La₃Pt₃P₂, (001)-oriented slab, about 8 Å thick (on the ordered crystal's own axes), with Pd for the outermost Pt / optB86b-vdW / average DOS within approximately ±0.2 eV of the Fermi level 0.542 states/eV per atom
AlB2-type BaGa2 (P6/mmm), (11-20) surface, 4.4 Å film / TM (remark: doubtful) / average DOS within approximately ±0.2 eV of the Fermi level 0.514 states/eV per atom